Compound; Space group; System; Method; Remark; Result
intermediate in the aqueous cleavage of the Si-N bond of Si(OH)3-NH2 (a cluster model of silicon nitride) by acid hydrolysis with H3O⁺; -; "1 further explicit water, etchant at 1 mol/L, associative path; at this point: adduct"; ωB97M-V/SMD//B3LYP-D4; -; "WBI of the Si–N bond to the leaving group 0.47; IAO atomic charge at the Si centre 1.89 e; partial charge on the leaving nitrogen from intrinsic atomic orbital analysis -0.77 e"
antipolar orthorhombic (Pbca) ZrO₂ doped with 6.25 cat.% Si; -; epitaxially strained to the (111) plane of the polar phase at 0% biaxial strain, in its own lowest-energy orientation, single Zr₃₀Si₂O₆₄ SQS; DFT (r2SCAN); not checked against measurements; calculated band-gap energy (counting any defect levels) 3.98 eV
polar orthorhombic (Pca21) Hf₀.₂₅Zr₀.₇₅O₂ with Ge on 6.25% of the cation sites; -; zero stress, single Zr₂₃Hf₇Ge₂O₆₄ SQS, single domain, axis 1 ∥ long axis, axis 3 ∥ P (fluorite reference); DFT-PBEsol; not checked against measurements; "piezoelectric strain coefficient d33 -2.3 pm/V; piezoelectric strain coefficient d31 -5.6 pm/V; piezoelectric strain coefficient d32 -2.5 pm/V; piezoelectric strain coefficient d15 -6.2 pm/V; piezoelectric strain coefficient d24 12.8 pm/V; d33,f piezo coefficient of a clamped thin film (c-axis direction) -4.61 pm/V"
zinc-blende GaAs; F-43m; interstitial Ge, in the lowest form on its migration path; DFT-PBEsol; the same calculation in r2SCAN missed its lab check; isotropic elastic dipole in charge state +2 with the Fermi level at the VBM (positive for lattice expansion) 9.9 eV
amorphous SiO2 with 4.1 OH per nm²; -; "(cyclopentadienyl)trimethoxohafnium adsorbed on a full inhibitor layer of (dimethylamino)trimethylsilane (bound by SiMe3(NMe2) + H* → SiC3H9* + C2H7N; 2.8 per nm²), 1.45 nm² cell, gas at 10 Pa"; transition-state theory on rev-vdW-DF2//r2SCAN+rVV10; "not checked against measurements; one patch of a glass that a learned potential made; the slab has a lower form; with estimated vibrations"; log10 of the equilibrium fractional coverage by the intact molecule at 250 °C, ignoring reactions -9.7
CF₄ on AlN(0001) with 75% of top Al sites capped by NH₂ and 25% by NH₃; -; adsorbed without dissociation, 1.00/nm²; rev-vdW-DF2//r2SCAN+rVV10; "not checked against measurements; the slab has an unscreened polarization field"; binding energy to the surface (negative if bound) -0.15 eV
reaction 3 Ir(C2H4)2Cp(g) + 5 SiH3CH3(g) → Ir3Si5(s) + 3 CpH(g) + 17/2 C2H4(g) + 17/2 H2(g); -; -; rev-vdW-DF2; this method missed its lab check, putting depositions too far uphill; "reaction energy (electronic) -1.39 eV; Gibbs reaction energy at 200 °C, all gases at 1 bar each -9.54 eV; Gibbs reaction energy at 300 °C, all gases at 1 bar each -11.05 eV; Gibbs reaction energy at 400 °C, all gases at 1 bar each -12.56 eV"
gaseous RuO; -; name: ruthenium monoxide; CCSD(T)//ωB97X-D3(BJ); "not checked against measurements; a ground state's spin is unsure; spin-contaminated"; AIE 8.53 eV
SiH2 adsorbed on bare RuAl(110); -; coverage 1.00 per nm², reacted: split into SiH (on Ru) and H (on Ru), 1 Si-H bond opened; rev-vdW-DF2; "the same calculation in r2SCAN+rVV10 missed its lab check; other products may be lower"; reactive adsorption energy from the gas (negative if exothermic) -4.71 eV
gas-phase ligand exchange IrCp(CO)2 + AlH3 → IrH(CO)2 + AlH2Cp; -; -; PBE0-D3(BJ) on a saddle from the learned potential OrbMol-v2; "not checked against measurements; DFT didn't confirm this saddle"; electronic energy of the transition structure in step 2 of the 2-step singlet mechanism referenced to the isolated reactants -60.0 kJ mol⁻¹
amorphous multicomponent oxide with In, Ga and Zn cations in a mole ratio of 3:1:2; -; O atom (bonded to 2 In and 1 Ga at 1.85 to 2.12 Å), quenched structure 1, no defects; r2SCAN with semicore states; "such values missed their lab check; a learned potential made the glass"; NQCC C_Q for ¹⁷O 5.05 MHz
the gas-phase dissociative ionization e⁻ + MoF3Cl2 → MoF3Cl⁺ + Cl + 2 e⁻; -; -; PBE0-D3(BJ)//ωB97X-D3(BJ); not checked against measurements; thermochemical threshold at 0 K 11.74 eV
wurtzite-type Al₀.₆₇Sc₀.₃₃N with boron substituted on 2.08% of the cation sites; -; zero pressure, one Al₃₁Sc₁₆BN₄₈ SQS; DFT (r2SCAN); not checked against measurements; "cell parameter a 3.265 Å; lattice constant c 4.977 Å"
aqueous oxidation of the Ge-H bond of GeH(GeH3)2-H (a cluster model of germanium) by H2O2 with HCl; -; 3 extra waters included explicitly, relative to the preassociated etchant at 1 M, single-step oxidation path; r2SCAN-D4/SMD//B3LYP-D4; "this method missed its lab check; B3LYP-D4 and ωB97M-V disagree, so the saddle may be misplaced; ωB97M-V's barriers for Ge and SiGe are far above those from measured etch rates"; "maximum Gibbs energy rise from the reactants or any minimum to a later transition state at 25 °C 74.1 kJ mol⁻¹; log10(k_Eyring/s⁻¹) per bond at 25 °C with 1 mol/L pre-associated etchant -0.2"
Mo(CO)₆(g) + 6 N₂O(g) → Mo(s) + 6 CO₂(g) + 6 N₂(g); -; -; ωB97M(2) with measured sublimation enthalpies; the same calculation in ωB97M-V missed its lab check; ΔH_r at 298 K -19.71 eV
the aqueous cleavage of the Si-N bond of SiF3-NHSiH3 (a cluster model of silicon nitride) by HF with HCl; -; 3 further explicit waters, etchant at 1 mol/L, its parts already together, associative path; ωB97M-V/C-PCM//B3LYP-D4; "this method missed its lab check; in ωB97M-V/SMD it lies below a neighboring minimum, so is no barrier from that side"; relative Gibbs energy of TS2 (hydrogen transfer, 25 °C, separated reactants as zero) 26.6 kJ mol⁻¹